{"formula": "trigonal CsAsTeO6", "sg": "P312", "xc": "DFT-r2SCAN", "hole effective mass in the ab plane [m0]": 5.4, "hole effective mass along c [m0]": 7.9}